SmCuS2 [P21/c], (102) face, Cu-terminated, with Sm beneath, from the bulk band edges
functional: r2SCAN
remark: 4f levels left out
electron affinity: 3.32 eV

Gd2IrO6 [P212121], (001) surface, ending in O over O, O and Ir, from the bulk band edges
functional: r2SCAN
electron affinity: 5.64 eV

PtP2O6F2 [P-3], (0001) surface, ending in F over P, from the bulk band edges
functional: HSE06
electron affinity: 4.61 eV

Sr4HfO6 [R-3c], (02-21) face, O-terminated, with Sr2O (out of Sr2O2) and O beneath, from the bulk band edges
functional: HSE06
electron affinity: -0.04 eV

RbEr2Cu3S5 [Cmcm], (010) face, RbS2-terminated, with 2 Cu beneath, from the bulk band edges
functional: r2SCAN
remark: 4f levels left out
electron affinity: 2.59 eV

Mg2SnSiP4 [I-4], (101) surface, ending in half a plane of P over Mg, from the bulk band edges
functional: HSE06
electron affinity: 3.24 eV

Cu3PSe2S2 [Pmn21], (100) surface, ending in S over 2 Cu, from the bulk band edges
functional: r2SCAN
electron affinity: 4.99 eV

RbPSe6 [Pca21], (010) surface, ending in Se over Se and 2 Se, from the bulk band edges
functional: HSE06
electron affinity: 3.41 eV